Simulation summary

We ran LAK on r²SCAN geometries on an In atom (neighbours O at 2.14, 2.16, 2.25 and 2.27 Å; nearest metal Ga at 3.06 Å; 2.02 Å from the defect) with the most spin in its sphere at an O vacancy holding one H (charge 0; as H on metal; the missing O was bonded to 2 In and 1 Ga; nearest metals In at 2.0 Å, Zn at 2.2 Å, Zn at 2.6 Å, Zn at 2.7 Å and Ga at 2.9 Å) in a-InGaZnO4 model prepared by cooling at 270 K/ps (remark: a learned potential made the glass; it may ionize in a larger cell) and found that its net s spin on the atom (in its PAW sphere) is 0.199 electrons, its net p spin on the atom (in its PAW sphere) is 0.070 electrons and its net d spin on the atom (in its PAW sphere) is -0.003 electrons.